DFT results

At the DFT-r2SCAN level, the Mössbauer hyperfine parameters of 193Ir in Ti2TaIr in P42/mmc, No. 131 shows an Ir isomer shift relative to Ir metal of 1.80 mm/s. According to DFT-r2SCAN, the Mössbauer hyperfine parameters of 193Ir in Ca8IrPd2 in Cm, No. 8 has an Ir isomer shift relative to Ir metal of 2.38 mm/s. At the DFT-r2SCAN level, the Mössbauer hyperfine parameters of 193Ir in Hf2V3Ir in R-3m, No. 166 shows an Ir isomer shift relative to Ir metal of 2.31 mm/s. At the DFT-r2SCAN level, the Mössbauer hyperfine parameters of 193Ir in CaIrGa4 in Cmcm, No. 63 shows an Ir isomer shift relative to Ir metal of 0.61 mm/s. At the DFT-r2SCAN level, the Mössbauer hyperfine parameters of 193Ir in Hf3Ni2Ir in Cmmm, No. 65 shows an Ir isomer shift relative to Ir metal of 1.64 mm/s. At the r²SCAN+rVV10 level, the Mössbauer hyperfine parameters of 193Ir in RbCuIrBr6 in C2, No. 5 shows an Ir isomer shift relative to Ir metal of -1.80 mm/s. According to DFT-r2SCAN, the 193Ir Mössbauer spectrum of Ta6Mo5Ir in Immm has an Ir isomer shift relative to Ir metal of 1.19 mm/s. According to DFT-r2SCAN, the Mössbauer hyperfine parameters of 193Ir in La8CoIrAu2 in P2/m, No. 10 has an Ir isomer shift relative to Ir metal of 3.19 mm/s. According to DFT-r2SCAN, the Mössbauer hyperfine parameters of 193Ir in Ca2IrZn in Amm2, No. 38 has an Ir isomer shift relative to Ir metal of 1.62 mm/s. At the DFT-r2SCAN level, the Mössbauer hyperfine parameters of 193Ir in rutile iridium(IV) oxide shows an Ir isomer shift relative to Ir metal of -0.92 mm/s. According to DFT-r2SCAN, the Mössbauer hyperfine parameters of 193Ir in Pr2Ir2O7 pyrochlore has an Ir isomer shift relative to Ir metal of -1.29 mm/s. According to DFT-r2SCAN, the Mössbauer hyperfine parameters of 193Ir in CoIr2Ge4 in C2/m, No. 12 has an Ir isomer shift relative to Ir metal of -0.14 mm/s.